rSCAN gives Al$_{4}$Ni (C2/m) (under an applied pressure of 10 GPa) a density of states N(E) averaged over approximately E$_{F}$ ± 0.2 eV of 0.323 states/eV per atom.